crystal	space group	theory	magnetization M [μB/atom]
antiperovskite Ni3InN	-	r2SCAN+rVV10	0.00
Ca12Si3O16(OH)4	P21212	DFT-r2SCAN	0.00